Calculated properties

RuLa$_3$ON$_4$ in P4/mbm, (201) slab; r2SCAN+rVV10 (remark: perhaps lowered by a distortion); surface energy 0.59 J/m2